compound & symmetry & system & theory & theoretical smallest valence-to-conduction band gap at the same k-point [eV] \\
\hline
Ca2NF & Fd-3m & (001) surface, 4.9 Å film & r²SCAN+D3(BJ) & 1.373 \\